{"formula": "C₃H₄LiN₇O", "sg": "P1̄", "xc": "r²SCAN+rVV10", "gap slope with pressure [meV/GPa]": 10.0, "calculated gap slope with log volume [eV]": -0.24, "calculated least direct gap slope with log volume [eV]": 0.18, "hydrostatic bulk modulus [GPa]": 23.8}
{"formula": "Al₂Ba₃P₄", "sg": "Pnma", "xc": "r²SCAN+rVV10", "gap slope with pressure [meV/GPa]": -20.0, "calculated gap slope with log volume [eV]": 0.94, "calculated least direct gap slope with log volume [eV]": 0.75, "hydrostatic bulk modulus [GPa]": 47.2}
{"formula": "double perovskite PtCoLa₂O₆", "xc": "r²SCAN+U", "gap slope with pressure [meV/GPa]": 6.0, "calculated gap slope with log volume [eV]": -1.00, "calculated least direct gap slope with log volume [eV]": -0.72, "log moment slope with log volume": 0.10, "hydrostatic bulk modulus [GPa]": 167}
{"formula": "C₇H₁₀FN₃O₃S", "sg": "P1̄", "xc": "r²SCAN+rVV10", "gap slope with pressure [meV/GPa]": -74.8, "calculated gap slope with log volume [eV]": 0.94, "calculated least direct gap slope with log volume [eV]": 0.53, "hydrostatic bulk modulus [GPa]": 12.5}
{"formula": "GaBa₂SbO", "sg": "P2₁/m", "xc": "r²SCAN+rVV10", "gap slope with pressure [meV/GPa]": -32.6, "calculated gap slope with log volume [eV]": 1.21, "calculated least direct gap slope with log volume [eV]": 1.28, "hydrostatic bulk modulus [GPa]": 37.2}
{"formula": "Li₃BN₂", "sg": "I4₁/amd", "xc": "r²SCAN", "gap slope with pressure [meV/GPa]": 29.0, "calculated gap slope with log volume [eV]": -2.03, "calculated least direct gap slope with log volume [eV]": -2.03, "hydrostatic bulk modulus [GPa]": 70.0}
{"formula": "K2CeSc2Se6", "sg": "C2/m", "xc": "r²SCAN+rVV10", "gap slope with pressure [meV/GPa]": 11.9, "calculated gap slope with log volume [eV]": -0.40, "calculated least direct gap slope with log volume [eV]": -0.49, "hydrostatic bulk modulus [GPa]": 33.6}
{"formula": "Cs₂Mg(H₂P₂O₇)₂·2H₂O", "sg": "P1̄", "xc": "r²SCAN", "gap slope with pressure [meV/GPa]": 155, "calculated gap slope with log volume [eV]": -3.58, "calculated least direct gap slope with log volume [eV]": -3.25, "hydrostatic bulk modulus [GPa]": 23.1}
{"formula": "FeBiSrO₄", "sg": "P2₁/m", "xc": "r²SCAN+U", "gap slope with pressure [meV/GPa]": -38.8, "calculated gap slope with log volume [eV]": 1.82, "calculated least direct gap slope with log volume [eV]": 1.60, "log moment slope with log volume": 0.02, "hydrostatic bulk modulus [GPa]": 46.9}
{"formula": "Rb2NaHoF6", "sg": "I4/m", "xc": "r²SCAN", "remark": "4f levels left out", "gap slope with pressure [meV/GPa]": 125, "calculated gap slope with log volume [eV]": -5.16, "calculated least direct gap slope with log volume [eV]": -5.26, "hydrostatic bulk modulus [GPa]": 41.3}
{"formula": "Zn₃YP₃", "sg": "P6₃/mmc", "xc": "r²SCAN", "gap slope with pressure [meV/GPa]": -28.2, "calculated gap slope with log volume [eV]": 2.34, "calculated least direct gap slope with log volume [eV]": 0.10, "hydrostatic bulk modulus [GPa]": 82.9}
{"formula": "ScPSe₂S₂", "sg": "P1̄", "xc": "r²SCAN+rVV10", "gap slope with pressure [meV/GPa]": -78.4, "calculated gap slope with log volume [eV]": 1.42, "calculated least direct gap slope with log volume [eV]": 2.13, "hydrostatic bulk modulus [GPa]": 18.1}
{"formula": "C20H36N4O10", "sg": "P-1", "xc": "r²SCAN+rVV10", "gap slope with pressure [meV/GPa]": -90.8, "calculated gap slope with log volume [eV]": 1.29, "calculated least direct gap slope with log volume [eV]": 0.93, "hydrostatic bulk modulus [GPa]": 14.2}
{"formula": "PuBr3-type DyCl₃", "xc": "r²SCAN+rVV10", "remark": "4f levels left out", "gap slope with pressure [meV/GPa]": -118, "calculated gap slope with log volume [eV]": 2.98, "calculated least direct gap slope with log volume [eV]": 1.97, "hydrostatic bulk modulus [GPa]": 25.3}
{"formula": "SnMnBaS₄", "sg": "Fdd2", "xc": "r²SCAN+rVV10", "gap slope with pressure [meV/GPa]": -19.6, "calculated gap slope with log volume [eV]": 0.72, "calculated least direct gap slope with log volume [eV]": 0.55, "log moment slope with log volume": 0.04, "hydrostatic bulk modulus [GPa]": 36.5}
{"formula": "InSb4F13", "sg": "I-4", "xc": "r²SCAN", "gap slope with pressure [meV/GPa]": -192, "calculated gap slope with log volume [eV]": 4.12, "calculated least direct gap slope with log volume [eV]": 3.71, "hydrostatic bulk modulus [GPa]": 21.4}